Hf6MnAu2 [#26] by r²SCAN => total magnetic moment per atom 0.00 μ_B/atom